According to r2SCAN-D4//ωB97X-D3(BJ), the gas-phase ion-pair formation e⁻ + Ir(CO)(CNMe) → Ir(CO)⁺ + CNMe⁻ (as loosely held pieces) + e⁻ (CNMe: methyl isocyanide) (remark: not checked against measurements) has a minimum energy thermochemically required for the reaction at 0 K of 11.34 eV.
At the r2SCAN+rVV10 level, the band of the skeletal bend at CH bonded to two C and Hf (the lower in wavenumber of 2 such; 2 modes per cell) at the reacting site before the step O-Hf(C5H5)(NMe2)2* → O-HfH(C5H5)(NMe2)* + MeN=CH2 (earlier: HfCp(NMe2)3 binds at O-H and loses NMe2 as HNMe2) on Q³ α-cristobalite SiO2(101) surface (4.9 SiOH nm⁻²) (1.6 nm² cell) (remark: such values missed their lab check in r2SCAN+rVV10) shows an intensity-weighted average harmonic wavenumber of 631 cm⁻¹ and a ν̃_harm with H replaced by ²H of 551 cm⁻¹.